{"compound": "TaZrHf2O8", "space_group": "#38", "system": "-4.5% uniaxial strain parallel to [010]", "method": "GGA-PBEsol", "E_strained − E_unstrained [meV per atom]": 15.62, "σ_uniaxial (tensile > 0) [GPa]": -10.20}
{"compound": "ScTaO4", "space_group": "P21", "system": "on the lattice of YTaO4", "method": "GGA-PBEsol", "G_VRH [GPa]": 71.89, "Young's modulus (Voigt–Reuss–Hill average) [GPa]": 180.7, "ν_VRH": 0.257, "longitudinal sound velocity v_l (polycrystalline) [km/s]": 5.665, "isotropic aggregate V_S [km/s]": 3.239}